When a defect pair of zirconium replacing aluminum and hafnium replacing aluminum (ZrAl–HfAl) in wurtzite AlN (charge 0, spin 1, about Cs symmetry, nucleus: Hf with 5 N at 2.05 to 2.88 Å, part of the defect, 2.84 Å from the atom with the most spin) is calculated with HSE06 (remark: hardly checked against measurements for such a metal; the ground state is unsure; the orbital term is left out, and may be large; the isotropic part lacks core polarization), the smallest-magnitude principal value of the ¹⁷⁷Hf hyperfine tensor is 4.09 MHz, the hafnium-177 hyperfine interaction tensor eigenvalue with the middle absolute value is 19.1 MHz and the ¹⁷⁷Hf HFC principal value A$_{ii}$ (greatest in magnitude) is 23.1 MHz.